When melt-quenched amorphous As<sub>27</sub>Te<sub>29</sub>Se<sub>17</sub>S<sub>27</sub> is calculated with DFT (r2SCAN) (remark: a learned potential made the glass), the static dielectric constant is 15.319.